Calculations on an O atom (bonded to 2 Ga and 1 Zn; 3.29 Å from the defect) at an O vacancy holding two H (charge +2; as one H on metal and a hydroxyl; the missing O was bonded to 1 Ga and 2 Zn; nearest metals Ga at 1.8 Å, Zn at 2.5 Å, Zn at 2.8 Å, In at 3.1 Å and Ga at 3.7 Å) in low-density amorphous InGaZnO$_{4}$ (4.75 g/cm³) with DFT (r2SCAN) (remark: not checked against measurements; a learned potential made the glass; without the cell's charged background, about 0.2 eV higher per unit of positive charge; with the core hole its sign may differ) yield an initial-state O 1s core-level binding energy shift relative to the O average in the defect-free film of 0.14 eV and an initial-state O 1s core-level binding energy shift relative to the same atom in the defect-free structure of 0.09 eV.